monoclinic Sc6BC (space group P2/m), superlattice with 1/1 periodicity | PBEsol | average distance from C to its 6 nearest neighbors: 2.247 angstrom | average distance from B to its 6 nearest neighbors: 2.373 angstrom